CuInSb (Fmmm); PBEsol; volume 20.2 Å³ per atom
orthorhombic ordered Hf1.5ZrTi0.5Sn (Fmmm, no. 69); GAM; volume 21.4 Å³ per atom